First-principles data

[r²SCAN] NaO in P42/mmc: density of states N(E) averaged over approximately E_F ± 0.2 eV = 0.583 states/eV per atom, avg. Fermi velocity v_F = 2.361 10⁵ m/s